## Si adatom on the Ca/Si-terminated (10-11) surface of R-3m CaSi₂, most stable bulk-truncated termination
PBEsol results
remark: the same calculation in r2SCAN missed its lab check on pure metals' adatoms; may include the magnetism of the slab's underside; uses lower magnetic states in which it wasn't relaxed; this ideal face wouldn't be stable in equilibrium
Em (∥ [010]): 1.33 eV

## gaseous ReO2, name: rhenium dioxide
r²SCAN-D4//ωB97X-D3(BJ) results
VIE: 9.80 eV

## reaction RuO(tmm)* → Ru(tmm)* + O* on Ru(10-11), tmm: trimethylenemethane
harmonic transition-state theory on RPBE//rev-vdW-DF2 results
200 °C forward rate constant, log10(k/s⁻¹): 7.4
300 °C forward rate constant, log10(k/s⁻¹): 8.3
400 °C forward rate constant, log10(k/s⁻¹): 9.0
log10(k_rev/s⁻¹) at 300 °C, per site at unit coverages: 6.6

## Nb on free-standing divacancy graphene
r²SCAN+rVV10 results
remark: this method missed its lab check
E_sheet + E_free atom − E_sheet+atom at the most stable site: 8.29 eV
energy of the transition state for crossing the sheet, with the free atom as zero: -6.02 eV
adsorption energy at the most stable site relative to bulk Nb, negative if more stable than the bulk: -1.53 eV
transition-state energy for passing through the sheet, relative to bulk Nb: 0.75 eV
ΔE_min (ref. adatom on pristine sheet): -7.04 eV
transition-state energy of through-layer migration, adatom on the pristine layer as reference: -4.77 eV

## low-density non-crystalline InGaZnO₄ (mass density 5.24 g/cm³), O atom (bonded to 1 In and 3 Zn; 3.44 Å from the defect) at an O vacancy (charge 0; the missing O was bonded to 2 Ga and 1 Zn; nearest metals Zn at 1.4 Å, Ga at 1.7 Å, Ga at 2.8 Å, Ga at 3.6 Å and In at 3.7 Å)
r2SCAN results
remark: such values missed their lab check; a learned potential made the glass
¹⁷O quadrupole coupling C_Q (eQV_zz/h): 1.73 MHz
asymmetry ηQ of the quadrupole coupling tensor: 0.61

## diamond cubic silicon, B(Si)-Cᵢ, charge 0, C2v symmetry, local vibrational mode: the highest of 4, mainly a stretch of C-B
RPBE at r²SCAN's lattice results
ω_harm (64-site cell, 1 k-point): 1146 cm-1

## near-interface O vacancy in Al₂O₃/Ge(001), 0.4 Å into the amorphous Al2O3 from interface 1, the upper (001) face of Ge against Al2O3, total charge 0, reaction: among the atoms of the O vacancy + H2, a step that breaks Ge-H, Ge-H and Al-O and forms Ge-H, Ge-H, Ge-O, O-Al, Al-O and Al-H
HSE06 results
remark: one path at one site in one model; not checked against measurements
energy change from the isolated neutral site and gaseous H₂ to the initial state: 0.53 eV
energy change from the isolated neutral site and gaseous H₂ to the final state: 1.09 eV

## single gas-phase pair of neutral Zn and Tl atoms, lowest state found, referenced to the free atoms
scalar-relativistic ωB97M-V results
remark: not checked against measurements
interatomic potential at 0.35 Å: 8463.5 eV
interatomic potential at 0.4 Å: 5806.2 eV
interatomic potential at 0.45 Å: 4108.6 eV
interatomic potential at 0.5 Å: 2950.8 eV
interatomic potential at 0.6 Å: 1554.7 eV
interatomic potential at 0.7 Å: 870.7 eV